A surface Ti atom (bonded to 5 N, and to N of the adsorbate; 0.1 Å below the adsorbate-free surface's top heavy atom) beside intact adsorbed NEt3 on clean TiN(100) (coverage 0.86 per nm²) was studied in r2SCAN ΔSCF on r2SCAN+rVV10 geometries (remark: its lab check passed, but had no case like this), where its core-level Ti 2p3/2 binding-energy shift (relative to the substrate's own line) equals 0.18 eV, its initial-state part of the Ti 2p3/2 shift (relative to the substrate's own line) equals 0.29 eV and its final-state (screening) part of the Ti 2p3/2 shift (relative to the substrate's own line) equals -0.11 eV.
Within r2SCAN ΔSCF on r2SCAN+rVV10 geometries, a Mo atom (bonded to 4 N) of intact adsorbed Mo(NMe2)4 on a-Al2O3 with OH coverage of 7.2 nm⁻² (coverage 0.90 per nm²) (remark: its lab check passed, but had no case like this; one small patch, and a learned potential made the glass; the surface is metastable, as it has a lower form; its calibration, in a metal, may not carry over; at best metastable, as a reacted form is lower; less sure for a transition metal in a compound) is found to have a core-level Mo 3d5/2 binding energy (from the vacuum level of the adsorbate-free surface, calibrated to one measured line) of 234.38 eV.
Within transition-state theory on HSE06-D3(BJ)//r2SCAN+rVV10, the reaction MoO2Br2 → MoO2Br2* (in which the surface's N-H bond parts) on (3 NH2 + 1 NH3) per 4 top Al atoms on AlN(0001) (1.00 nm² cell, gas at 10 Pa) (remark: r2SCAN+rVV10 missed its lab check on sticking probabilities; includes a surface proton's move; the polar slab has an unscreened field; the product can fall back, so it assumes a further step that takes 1 s; with estimated vibrations) is found to have a log10 of the net rate per site in s⁻¹, ignoring competing reactions (150 °C) of -2.2, a log10 of the net rate per site in s⁻¹, ignoring competing reactions (250 °C) of -4.5, a log10 of the net rate per site in s⁻¹, ignoring competing reactions (350 °C) of -6.1 and a log10 of the net rate per site in s⁻¹, ignoring competing reactions (450 °C) of -7.3.
Within rev-vdW-DF2 on r2SCAN+rVV10 geometries, one Nb atom on free-standing pristine monolayer InSe (remark: the same calculation in r2SCAN+rVV10 missed its lab check; a lower state that displaces an atom of the sheet isn't counted) is found to have a binding energy (at its deepest site, against the free atom, positive if bound) of 3.90 eV.
the decomposition of adsorbed Mo(NH3)(CO)3 to adsorbed Mo(CO)3 and NH3 over the Mo/N-terminated (001) surface of β-Mo2N was studied in harmonic transition-state theory on optB88-vdW//rev-vdW-DF2 (remark: the same calculation in rev-vdW-DF2 missed its lab check on barriers), where its log10 of the forward rate constant in s⁻¹ (200 °C) equals 5.0, its log10 of the forward rate constant in s⁻¹ (300 °C) equals 6.6 and its log10 of the forward rate constant in s⁻¹ (400 °C) equals 7.8.
Within r2SCAN+rVV10 with HSE06 band edges, a ruthenium interstitial defect (Ru_i) in tellurium-I (remark: a lower state may be missing; this method missed its lab check) is found to have a lowest stable charge of -1 e.
Within r2SCAN+rVV10, the reaction Hf(NO3)4 → Hf(NO3)3* + NO3* on amorphous WO3 surface bearing 4.1 OH groups per square nanometer, a model of the native oxide on W metal (1.46 nm² cell) (remark: this method missed its lab check on barriers; one patch of a glass that a learned potential made; the saddle covers only part of the step) is found to have an activation barrier (from the adsorbed state) of 0.67 eV and a transition-state energy (relative to the separated reactants) of -0.80 eV.
the reaction CoCp(CO)* → Co(Cp)* + CO* on Co/Si-terminated CoSi2(110) was studied in harmonic transition-state theory on r2SCAN+rVV10//rev-vdW-DF2 (remark: the same calculation in rev-vdW-DF2 missed its lab check on barriers), where its log10 of the forward rate constant in s⁻¹ (200 °C) equals 4.6, its log10 of the forward rate constant in s⁻¹ (300 °C) equals 6.0, its log10 of the forward rate constant in s⁻¹ (400 °C) equals 7.0 and its log10 of the backward rate constant in s⁻¹ (300 °C, per site at unit coverages) equals 1.7.
Platinum on the gallium site (Pt_Ga) in monoclinic InGaZnO4 (indium gallium zinc oxide) (space group P2/m) (Ga and Zn ordered in rows, charge -1) was studied in r²SCAN (remark: such values missed their lab check), where its initial-state O 1s binding-energy shift from the perfect crystal (mean over 2 atoms 4.3 Å from the defect's centre) equals -0.65 eV.
Within RPBE//PBE0-D3(BJ), the gas-phase reaction Hdmap → CH3N(CH3)CH2CHCH2 + H2O (Hdmap: 1-dimethylamino-2-propanol) (remark: the same calculation in ωB97M-V missed its lab check on main-group barriers) is found to have an activation enthalpy at 298 K (one step) of 240.9 kJ/mol.
the reaction CH3CH2CH2* → CH3CH2CH* + H* on Ru(10-15) was studied in r2SCAN+rVV10//rev-vdW-DF2 (remark: not checked against measurements), where its reaction energy (each species adsorbed separately) equals -0.18 eV.
Within r2SCAN+rVV10//rev-vdW-DF2, CH3CCHC(CH3)O(ads) → CH3CCHCCH3(ads) + O(ads) on IrAl(110) with mixed Al/Ir termination (remark: not checked against measurements) is found to have a reaction energy (each species adsorbed separately) of -0.55 eV.